DFT results

TlAuCl4 (P-1)
functional: r2SCAN+rVV10
remark: without LO-TO splitting
highest-frequency Γ mode without LO–TO splitting: 341 cm^-1

HfMo2O8 (I-4m2)
functional: DFT-r2SCAN
remark: without LO-TO splitting
highest-frequency Γ mode without LO–TO splitting: 991 cm^-1

Sr2PtTiO6 (I4/m)
functional: DFT-r2SCAN
remark: without LO-TO splitting
highest-frequency Γ mode without LO–TO splitting: 806 cm^-1

RbVB2O6 (Pmn21)
functional: DFT-r2SCAN
remark: without LO-TO splitting
highest-frequency Γ mode without LO–TO splitting: 1514 cm^-1

beta-SrCN2 (R-3m)
functional: DFT-PBEsol
remark: without LO-TO splitting
highest-frequency Γ mode without LO–TO splitting: 2022 cm^-1

Zr(OH)2F2·5H2O (P2/c)
functional: r2SCAN+rVV10
remark: without LO-TO splitting
highest-frequency Γ mode without LO–TO splitting: 3728 cm^-1

NaLiMoO4 (Imma)
functional: DFT-r2SCAN
remark: without LO-TO splitting
highest-frequency Γ mode without LO–TO splitting: 910 cm^-1

ZnGeCl4 (P21/c)
functional: r2SCAN+D4
remark: without LO-TO splitting
highest-frequency Γ mode without LO–TO splitting: 314 cm^-1

Li6TeO6 (R-3)
functional: r2SCAN+rVV10
remark: without LO-TO splitting
highest-frequency Γ mode without LO–TO splitting: 705 cm^-1

LiBF4 (P21)
functional: DFT-r2SCAN
remark: without LO-TO splitting
highest-frequency Γ mode without LO–TO splitting: 1157 cm^-1

MgO2 (P63/mmc)
functional: DFT-HSE06
remark: without LO-TO splitting
highest-frequency Γ mode without LO–TO splitting: 1042 cm^-1

Tl3BiBr6 (P42/m)
functional: r2SCAN+rVV10
remark: without LO-TO splitting
highest-frequency Γ mode without LO–TO splitting: 168 cm^-1

Na2BeGeO4 (I-4)
functional: DFT-r2SCAN
remark: without LO-TO splitting
highest-frequency Γ mode without LO–TO splitting: 803 cm^-1

monoclinic Ca2Nb2O7
functional: DFT-r2SCAN
remark: without LO-TO splitting
highest-frequency Γ mode without LO–TO splitting: 874 cm^-1

Na2CdSe2 (P3m1)
functional: r2SCAN+rVV10
remark: without LO-TO splitting
highest-frequency Γ mode without LO–TO splitting: 254 cm^-1

RbAu(IO3)4 (P1)
functional: DFT-r2SCAN
remark: without LO-TO splitting
highest-frequency Γ mode without LO–TO splitting: 826 cm^-1

TiO(SO4) (Cc)
functional: DFT-r2SCAN
remark: without LO-TO splitting
highest-frequency Γ mode without LO–TO splitting: 1201 cm^-1

Zr(SCN)2S (P-1)
functional: DFT-r2SCAN
remark: without LO-TO splitting
highest-frequency Γ mode without LO–TO splitting: 2107 cm^-1

LiNpO4 (R-3m)
functional: DFT-r2SCAN
remark: without LO-TO splitting
highest-frequency Γ mode without LO–TO splitting: 785 cm^-1

Pb2CuIn3Se7 (Cm)
functional: DFT-r2SCAN
remark: without LO-TO splitting
highest-frequency Γ mode without LO–TO splitting: 211 cm^-1

Ca2ScVO6 (R3)
functional: DFT-r2SCAN
remark: without LO-TO splitting
highest-frequency Γ mode without LO–TO splitting: 806 cm^-1

KBF4 (F-43m)
functional: r2SCAN+rVV10
remark: without LO-TO splitting
highest-frequency Γ mode without LO–TO splitting: 1077 cm^-1

Sr2ScTaO6 (C2/m)
functional: DFT-r2SCAN
remark: without LO-TO splitting
highest-frequency Γ mode without LO–TO splitting: 838 cm^-1

AgRhS2 (R3m)
functional: DFT-r2SCAN
remark: without LO-TO splitting
highest-frequency Γ mode without LO–TO splitting: 384 cm^-1

CsTlBi2S4 (Pm)
functional: r2SCAN+rVV10
remark: without LO-TO splitting
highest-frequency Γ mode without LO–TO splitting: 261 cm^-1

RhNbO4 (I41md)
functional: r2SCAN+rVV10
remark: without LO-TO splitting
highest-frequency Γ mode without LO–TO splitting: 820 cm^-1

Sr2ScAsS2 (I4/mmm)
functional: DFT-r2SCAN
remark: without LO-TO splitting
highest-frequency Γ mode without LO–TO splitting: 245 cm^-1

LiBiNb2O7 (Aem2)
functional: DFT-HSE06
remark: without LO-TO splitting
highest-frequency Γ mode without LO–TO splitting: 983 cm^-1

K2TiO2S (C2/c)
functional: DFT-HSE06
remark: without LO-TO splitting
highest-frequency Γ mode without LO–TO splitting: 713 cm^-1

TaBO4 (I41/amd)
functional: r2SCAN+rVV10
remark: without LO-TO splitting
highest-frequency Γ mode without LO–TO splitting: 1011 cm^-1

CsLaO2 (P63/mmc)
functional: DFT-r2SCAN
remark: without LO-TO splitting
highest-frequency Γ mode without LO–TO splitting: 431 cm^-1

Rb2GaF7 (P4/mmm)
functional: DFT-HSE06
remark: without LO-TO splitting
highest-frequency Γ mode without LO–TO splitting: 635 cm^-1